Calculated properties

Q: What does PBEsol give for hafnium at the Σ13 (510)[001] symmetric tilt boundary of body-centered cubic Mo (one segregated atom for every 0.76 nm² of boundary) (remark: the same calculation in r2SCAN missed its lab check)?
A: The E_seg at the most favorable segregation site, relative to a substitutional site in bulk Mo (negative if bound) is -1.02 eV.